Computed values

reaction Mo((CH3)3CN)2* → Mo(CH3C(CH2)(CH3)N)((CH3)3CN)* + H* on Mo/N-terminated β-Mo2N(001) | rev-vdW-DF2 (remark: this method puts whole depositions too far uphill; the program warned about an electronic state) | energy change of the surface reaction, each species adsorbed on its own 0.00 eV
reaction Al(hfac)Cl* → Al(hfac)* + Cl* on Al-terminated θ-CuAl2(001), hfac: hexafluoroacetylacetonate | RPBE//rev-vdW-DF2 (remark: this method puts whole depositions too far uphill) | energy change of the surface reaction, each species adsorbed on its own 0.81 eV
clean TiN(100) surface, reaction ZnEt2 → C4H9Zn* + H* (by C-H scission, on the surface's metal atoms; ZnEt2 = diethylzinc), surface cell area 1.16 nm² | optB88-vdW//r2SCAN+rVV10 (remark: not checked against measurements) | ΔE, separated reactants → adsorbed products -0.06 eV
the reaction N2* → 2 N* on Ni(111) | RPBE//rev-vdW-DF2 (remark: not checked against measurements) | energy change of the surface reaction, each species adsorbed on its own 0.50 eV
Si(110), with one H on each top Si atom, etch step (*Si)SiF3 + H2O(g) → *SiH + SiF3(OH)(g) (H2O breaking the last Si-Si back bond; once the site has reacted with 2 HF), 1.25 nm² cell | HSE06-D3(BJ)//r2SCAN+rVV10 (remark: not checked against measurements; may include the relief of strain in an etched pit) | E_rxn (non-interacting products minus non-interacting reactants) -2.07 eV | ΔE (separated reactants → adsorbed products) -2.43 eV | desorption energy of the gas-phase product 0.35 eV
clean W(110) surface, reaction HfCpCl3 → Hf(C5H5)Cl2* + Cl* (HfCpCl3 = trichloro(cyclopentadienyl)hafnium) at a full inhibitor layer of butanethiol (bound by BuSH → C4H9* + S* + ½ H2; 2.7 per nm²), surface cell area 1.48 nm² | rev-vdW-DF2//r2SCAN+rVV10 (remark: not checked against measurements; the inhibitors move aside, over an unknown barrier) | ΔE, separated reactants → adsorbed products 0.25 eV
surface reaction RuCl2(CO)3(ads) + H(ads) → RuCl(CO)3(ads) + HCl(ads) on Ru(0001) | RPBE//rev-vdW-DF2 (remark: this method puts whole depositions too far uphill) | energy change of the surface reaction, each species adsorbed on its own 1.14 eV
the reaction SiN* → N* + Si* on Ir(211) | rev-vdW-DF2 (remark: not checked against measurements) | energy change of the surface reaction, each species adsorbed on its own -0.59 eV
the reaction SiI* → I* + Si* on Si-terminated PtSi(011) (axes b < a < c) | r2SCAN+rVV10//rev-vdW-DF2 (remark: not checked against measurements) | energy change of the surface reaction, each species adsorbed on its own -0.46 eV
amorphous HfO2 with 6.7 OH per 100 Å² of surface, reaction SiPh(OMe)3 → SiPh(OMe)2* + OMe* (SiPh(OMe)3 = trimethoxy(phenyl)silane), surface cell area 1.19 nm² | optB88-vdW//r2SCAN+rVV10 (remark: not checked against measurements; one patch of a glass that a learned potential made; other bonds change too) | ΔE, separated reactants → adsorbed products -1.65 eV
the reaction SiIN(CH3)2* → SiN(CH3)2* + I* on Si-terminated TaSi2(10-12) | rev-vdW-DF2 (remark: not checked against measurements; the surface itself rearranges) | energy change of the surface reaction, each species adsorbed on its own -0.31 eV
surface reaction MoCl4(ads) + B(ads) → MoCl3(ads) + BCl(ads) on Mo(111) | rev-vdW-DF2 (remark: this method puts whole depositions too far uphill) | energy change of the surface reaction, each species adsorbed on its own -1.35 eV
the reaction Zr(CH3NCH2)(N(CH3)2)3* → Zr(N(CH3)2)3* + CH3NCH2* on Si-terminated ZrSi2(021) (axes c < a < b) | RPBE//rev-vdW-DF2 (remark: this method puts whole depositions too far uphill) | energy change of the surface reaction, each species adsorbed on its own -0.07 eV
bond scission in CHCHCHC* to give CHCHC* and CH* on NiSi(010) with a mixed Ni–Si termination (axis convention b < a < c) | rev-vdW-DF2 (remark: not checked against measurements; the surface itself rearranges) | energy change of the surface reaction, each species adsorbed on its own 0.11 eV
non-crystalline GeS2, reaction Ge-S + HF → Ge-F + H-S of one molecule with one Ge-S bond, attack on Ge bonded to 4 S, cleaving one typical 2.23 Å bond to S that bridges 2 Ge at 109° | r2SCAN on r2SCAN+rVV10 geometries (remark: the same calculation in r2SCAN+rVV10 missed its lab check on reaction energies; a learned potential made the glass) | ΔE_rxn (vs. free molecule + empty glass, negative = favourable) 0.33 eV
amorphous SiO2 with 4.1 OH per 100 Å² of surface, reaction Al(iBu)3 → AlC8H18* + C4H9* (Al(iBu)3 = triisobutylaluminium), surface cell area 1.45 nm² | optB88-vdW//r2SCAN+rVV10 (remark: not checked against measurements; one patch of a glass that a learned potential made; the slab has a lower form) | adsorbed-product state energy with respect to the isolated reactants (with annealing of the surface) -2.28 eV